Relaxed structures from a DFT study of the aqueous equilibrium [Au(NO3)(H2O)3]²⁺ + NO3⁻ ⇌ [Au(NO3)2(H2O)2]⁺ + H2O; ligand, in any protonation state: nitrate

They can include metastable forms and fragments. Learned potentials proposed many of the starting structures.

A dissolved species (1 Au, 4 H, 2 N and 8 O atoms, charge +1, singlet), relaxed in B3LYP-D4 in a continuum of water:
15
pbc="F F F"
Au 0.266 0.115 0.301
O -0.758 -1.537 -0.117
N -0.21 -2.354 -1.051
O 0.85 -2.039 -1.548
O -0.871 -3.339 -1.284
O -0.483 1.002 -1.314
N -1.723 1.534 -1.177
O -2.273 1.455 -0.1
O -2.148 2.045 -2.187
O 1.103 -0.787 1.935
O 1.297 1.815 0.782
H 1.106 2.549 0.161
H 2.065 -0.931 1.815
H 1.069 2.141 1.677
H 0.712 -1.669 2.109

A dissolved species (1 Au, 4 H, 2 N and 8 O atoms, charge +1, singlet), relaxed in B3LYP-D4 in a continuum of water:
15
pbc="F F F"
Au 0.241 0.123 0.324
O -0.738 -1.535 -0.171
N -0.123 -2.34 -1.074
O 0.966 -2.014 -1.496
O -0.762 -3.326 -1.361
O -0.382 1.01 -1.344
N -1.653 1.487 -1.327
O -2.305 1.369 -0.312
O -1.995 1.996 -2.369
O 0.943 -0.777 2.022
O 1.226 1.825 0.883
H 1.027 2.582 0.294
H 1.922 -0.801 2.043
H 0.992 2.108 1.791
H 0.641 -1.706 2.098

A dissolved species (1 Au, 4 H, 2 N and 8 O atoms, charge +1, singlet), relaxed in B3LYP-D4 in a continuum of water:
15
pbc="F F F"
Au 0.673 0.068 -0.068
O 0.331 -1.61 -1.081
N -0.787 -2.299 -0.744
O -1.473 -1.886 0.166
O -0.97 -3.287 -1.417
O -0.372 1.065 -1.433
N -1.586 1.529 -1.044
O -1.944 1.34 0.098
O -2.189 2.105 -1.92
O 1.888 -0.976 1.204
O 1.175 1.795 0.91
H 1.215 2.555 0.293
H 1.556 -1.882 1.376
H 0.502 2.025 1.583
H 1.98 -0.54 2.076

A dissolved species (1 Au, 4 H, 2 N and 8 O atoms, charge +1, singlet), relaxed in B3LYP-D4 in a continuum of water:
15
pbc="F F F"
Au -0.473 -0.205 -0.332
O 0.453 0.33 -2.026
N 1.675 0.888 -1.881
O 2.201 1.208 -2.923
O 2.125 1.015 -0.76
O -1.557 -0.82 1.241
N -1.02 -0.59 2.458
O 0.059 -0.034 2.518
O -1.698 -0.975 3.383
O -1.313 1.634 -0.149
O 0.248 -2.088 -0.553
H -0.895 2.152 0.57
H -1.214 2.165 -0.967
H 1.176 -2.092 -0.87
H 0.234 -2.587 0.291

A dissolved species with 12 outer waters (1 Au, 28 H, 2 N and 20 O atoms, charge +1, singlet), relaxed in B3LYP-D4 in a continuum of water:
51
pbc="F F F"
Au 0.908 0.04 -1.701
O 0.486 -1.469 -2.974
N 1.507 -1.959 -3.679
O 2.623 -1.502 -3.497
O 1.214 -2.843 -4.459
O 0.732 1.35 -3.22
N -0.5 1.725 -3.57
O -1.453 1.244 -2.982
O -0.55 2.537 -4.472
O 1.262 -1.298 -0.257
O 1.228 1.549 -0.436
H 0.776 2.448 -0.797
H 2.003 -0.98 0.404
H 0.742 1.381 0.475
H 0.408 -1.498 0.321
O -0.066 1.321 1.717
H -0.933 1 1.392
H 0.264 0.616 2.325
O -0.749 -1.909 1.133
H -1.128 -2.62 0.56
H -1.385 -1.163 1.073
O -2.6 -1.191 -1.691
H -2.16 -2.051 -1.503
H -2.049 -0.753 -2.359
O -1.448 -3.601 -0.875
H -0.519 -3.86 -1.097
H -1.966 -4.42 -0.864
O -2.423 0.301 0.535
H -3.263 0.215 1.01
H -2.535 -0.215 -0.313
O 0.803 -1.059 5.912
H -0.054 -1.337 6.273
H 1.43 -1.723 6.24
O 1.043 5.678 0.355
H 1.051 5.456 1.3
H 0.522 6.495 0.3
O 0.876 -0.787 3.191
H 0.818 -0.927 4.167
H 0.306 -1.455 2.765
O 2.96 -0.635 1.493
H 2.322 -0.653 2.254
H 3.233 0.292 1.404
O 1.234 -3.98 -1.3
H 1.459 -3.104 -0.927
H 1.641 -4.621 -0.698
O 0.08 3.625 -1.177
H 0.388 4.382 -0.619
H -0.858 3.445 -0.905
O -2.446 2.961 -0.436
H -2.443 2.043 -0.078
H -2.79 3.509 0.286
